Calculated properties

Task: estimate the r2SCAN+D4 result for RhI2Br in C2/m.
Answer: heat of formation -0.4 eV per atom

Task: estimate the r²SCAN result for tetragonal rhenium(V) oxide in I4/mmm (non-spin-polarized).
Answer: heat of formation -1.4 eV per atom

Task: estimate the r²SCAN result for tetragonal Sc$_{2}$BC$_{2}$ in I4/mmm.
Answer: heat of formation -0.7 eV per atom

Q: What does r2SCAN+rVV10 give for orthorhombic TlAgSe in Cmce?
A: The heat of formation is -0.3 eV per atom.
Experiment gives TlAgSe (phase not stated) a formation enthalpy of -75.8 kJ/mol (298 K, EMF).

Task: estimate the r²SCAN result for monoclinic KIn$_{2}$P$_{2}$ in P2/m.
Answer: heat of formation -0.4 eV per atom

Task: estimate the r²SCAN result for rhombohedral Na$_{2}$Nb$_{4}$O$_{11}$ in R3c.
Answer: heat of formation -2.8 eV per atom

Task: estimate the r²SCAN result for MoRuGa6 in Cmmm.
Answer: heat of formation -0.2 eV per atom

Q: What does r²SCAN give for YZnAlSi in Pmm2?
A: The heat of formation is -0.4 eV per atom.

Q: What does r2SCAN+rVV10 give for tetragonal RbMnBi in P4/nmm?
A: The heat of formation is -0.4 eV per atom.

Task: estimate the r²SCAN result for monoclinic Ce$_{3}$Y$_{2}$O$_{9}$ in C2 (non-spin-polarized).
Answer: heat of formation -3.7 eV per atom

Q: What does r²SCAN give for orthorhombic PaO(IO$_{4}$) in Pna2$_{1}$?
A: The heat of formation is -2.0 eV per atom.

Q: What does r²SCAN give for trigonal RbTl(SeO$_{4}$)$_{2}$ in P321?
A: The heat of formation is -1.0 eV per atom.

Task: estimate the r²SCAN result for SrPd2Al2 in I4/mmm.
Answer: heat of formation -0.7 eV per atom

Q: What does rev-vdW-DF2 give for B1 potassium hydride?
A: The heat of formation is -0.3 eV per atom.
When it is measured, the formation enthalpy is -57.7 kJ/mol (fcc).

Task: estimate the GGA-PBE result for Li2Zn2Ge in I41/amd.
Answer: heat of formation -0.2 eV per atom

Q: What does r²SCAN give for cubic gold(I) oxide in Pn$\bar{3}$m?
A: The heat of formation is 0.1 eV per atom.

Task: estimate the r²SCAN result for hexagonal AuTaS$_{2}$ in P$\bar{6}$m2.
Answer: heat of formation -0.9 eV per atom

Task: estimate the r²SCAN result for orthorhombic ScNb$_{2}$As in Cmcm.
Answer: heat of formation -0.7 eV per atom

Q: What does r2SCAN+rVV10 give for cubic MgPtBi in F$\bar{4}$3m?
A: The heat of formation is -0.6 eV per atom.

Task: estimate the r²SCAN result for CaSnO3 in R3c.
Answer: heat of formation -2.5 eV per atom

Task: estimate the r²SCAN result for rhombohedral germanium triphosphide in R$\bar{3}$m.
Answer: heat of formation 0.0 eV per atom

Task: estimate the r2SCAN+rVV10 result for monoclinic KSr$_{2}$SbTe$_{4}$ in C2/m.
Answer: heat of formation -1.2 eV per atom

Q: What does r2SCAN+rVV10 give for orthorhombic PrTiO$_{2}$N in P2$_{1}$2$_{1}$2$_{1}$?
A: The heat of formation is -3.0 eV per atom.

Q: What does r²SCAN give for YScAs2 in P4/mmm?
A: The heat of formation is -1.7 eV per atom.

Task: estimate the r²SCAN result for orthorhombic YRhSi in Pnma.
Answer: heat of formation -1.1 eV per atom

Q: What does r2SCAN+rVV10 give for Li2AuAlAs2 in Ibam, no. 72?
A: The heat of formation is -0.5 eV per atom.

Q: What does r²SCAN give for triclinic Hg$_{6}$Sb$_{2}$OF$_{12}$ in P1?
A: The heat of formation is -1.8 eV per atom.

Task: estimate the r²SCAN result for orthorhombic SrPdIn$_{4}$ in Cmcm.
Answer: heat of formation -0.6 eV per atom

Q: What does r²SCAN give for rhombohedral CaPaP$_{2}$ in R$\bar{3}$m?
A: The heat of formation is -1.4 eV per atom.

Q: What does r2SCAN+rVV10 give for RbClF in I4/mmm?
A: The heat of formation is -2.1 eV per atom.

Task: estimate the r2SCAN+rVV10 result for orthorhombic LiSrBi$_{2}$Br in Cmcm.
Answer: heat of formation -1.0 eV per atom

Q: What does r²SCAN give for BaSrHf2O6 in Cmcm?
A: The heat of formation is -3.6 eV per atom.